First-principles data

When an atomically thin sheet of NbTi2Te6 [C2/m] (1 layer) is calculated with r²SCAN+D3(BJ), the average DOS within approximately ±0.2 eV of the Fermi level is 0.560 states/eV per atom.
When HfZrTiTe6 [Cm] is calculated with r²SCAN+D3(BJ), the average DOS within approximately ±0.2 eV of the Fermi level is 0.298 states/eV per atom.
We ran PBEsol on a Mo2GaC(11-20) slab [R3m] (9.0 Å film) and found that its average DOS within approximately ±0.2 eV of the Fermi level is 0.770 states/eV per atom.
When a thin (001)-oriented layer of Ni4Au2Sn7 (about 8 Å thick (on the ordered crystal's own axes), with Pb for the outermost Sn) is calculated with HSEsol, the average DOS within approximately ±0.2 eV of the Fermi level is 0.484 states/eV per atom.
We ran HSE12s on the (001) surface of SrMg4Ag2 [P42/mnm] (4.6 Å film) (remark: doubtful) and found that its average DOS within approximately ±0.2 eV of the Fermi level is 0.403 states/eV per atom.
We ran PBEsol on a VAu(010) slab [P21/m] (4.1 Å film) and found that its average DOS within approximately ±0.2 eV of the Fermi level is 0.556 states/eV per atom.
When V2Ni3 [Cmcm] is calculated with HSE06, the average DOS within approximately ±0.2 eV of the Fermi level is 0.323 states/eV per atom, the spin polarization near the Fermi level is 21.42 % and the largest on-site spin moment is 0.925 μ_B.
We ran PBEsol on an Ag2CuInSe4(100) slab [I-42m] (10.7 Å film) and found that its average DOS within approximately ±0.2 eV of the Fermi level is 0.491 states/eV per atom.
When a thin (10-10)-oriented layer of Mg3Y2Au4 (about 8 Å thick (on the ordered crystal's own axes)) is calculated with PBEsol, the average DOS within approximately ±0.2 eV of the Fermi level is 0.521 states/eV per atom.
We ran PBEsol on HfZrN2 [P63/mmc] and found that its average DOS within approximately ±0.2 eV of the Fermi level is 0.103 states/eV per atom, its VRH shear modulus G is 188.4 GPa, its VRH Young's modulus is 458.8 GPa, its second-order elastic constant C11 is 523.2 GPa, its second-order elastic constant C12 is 135.2 GPa and its second-order elastic constant C13 is 153.6 GPa.
When a TaNb10(110) slab [C2/m] (9.6 Å film) is calculated with HSE06, the average DOS within approximately ±0.2 eV of the Fermi level is 0.801 states/eV per atom.
When TiPdNiAu [I-4m2] is calculated with optB86b-vdW, the average DOS within approximately ±0.2 eV of the Fermi level is 0.418 states/eV per atom and the ⟨vF⟩ is 4.271 10⁵ m/s.
We ran PBEsol on a PdNiF2(11-20) slab [R-3m] (7.1 Å film) and found that its average DOS within approximately ±0.2 eV of the Fermi level is 0.890 states/eV per atom, its spin polarization near the Fermi level is -44.59 % and its largest on-site spin moment is 1.492 μ_B.
When an ordered Hf0.2Zr0.8C(110) slab [I4/mmm] (7.0 Å film) is calculated with SG4, the average DOS within approximately ±0.2 eV of the Fermi level is 0.185 states/eV per atom.
We ran PBEsol on an Au2Cu(10-10) slab [P-62m] (19.5 Å film) and found that its average DOS within approximately ±0.2 eV of the Fermi level is 0.312 states/eV per atom.
When a Ti3Ni2(110) slab [P4/mmm] (4.2 Å film) is calculated with r²SCAN+rVV10, the average DOS within approximately ±0.2 eV of the Fermi level is 0.948 states/eV per atom.